DFT results

orthorhombic Fe₂PdAl₃ intermetallic (space group Pmmm), double counting: fixed, bands: pbesol, kelvin: 600 by PBEsol+DMFT at 600 K with a fixed double counting => magnetic ions' share of the states at the poorer edge of the gap by DMFT, taken as 0 if there is no gap or a wide band sets it 0.00 %
orthorhombic Nb₁₀V₁₄InSn₇H₂ (310) (space group Cmmm) by DFT-r2SCAN => surface energy 1.86 J/m2
monoclinic mercury zinc oxide (HgZn₂O₃) (space group C2/c) by r²SCAN+rVV10 => density 7.68 g/cm³, energy above competing phases 48 meV/atom, cohesive energy 3.32 eV/atom
SrSc2SiO6 (space group P21/c) by DFT-r2SCAN => volume 12.9 Å³/atom
tetragonal Fe₃CoAl₄ intermetallic (space group P4/mmm) by DFT-r2SCAN => net moment 0.12 μB/atom
Rb2AuBi (space group Cmcm), (110) surface by r²SCAN+rVV10 => surface energy 0.36 J/m2
orthorhombic gold hafnium oxide (Au₂Hf₂O₅) (space group Pmn2₁) by DFT-r2SCAN => energy of formation -2.47 eV/atom
La2Pd2S5 (space group P42/m) by r²SCAN+rVV10 => volume 22.0 Å³/atom
rhombohedral Zn₂SnSb₂Te (space group R3m) by r²SCAN+rVV10 => shear modulus 24 GPa, Young's modulus 61 GPa
CeMnFeB6 (space group Pbam) by DFT-r2SCAN => bulk modulus 187 GPa
cubic titanium vanadium nitride (Ti₃VN₄) (space group Pm3̄m) by DFT-PBEsol => shear modulus 200 GPa, Young's modulus 491 GPa
monoclinic zirconium titanium nitride (Zr₃TiN₅) (space group Cm) by DFT-r2SCAN => density 5.76 g/cm³, energy above competing phases 47 meV/atom, cohesive energy 6.87 eV/atom, states at Fermi level 0.25 per eV per atom
orthorhombic Pt₂GaSe₅F (space group Cmc2₁) by r²SCAN+rVV10 => volume 20.6 Å³/atom
rhombohedral LiPb₄MnTa₅S₁₁ (space group R3m) by r²SCAN+rVV10 => density 8.05 g/cm³, energy above competing phases 23 meV/atom, cohesive energy 5.32 eV/atom, states at Fermi level 0.24 per eV per atom
tetragonal lithium iron molybdenum oxide (Li₂FeMoO₄) (space group I4̄m2) by r²SCAN+U => largest atomic moment 3.92 μB, magnetisation 0.00 T, lead of parallel spins over the best other order -192 meV per magnetic atom
hexagonal magnesium vanadium sulfide (MgV₂S₃) (space group P6₃/mmc) by DFT-r2SCAN => energy of formation -1.40 eV/atom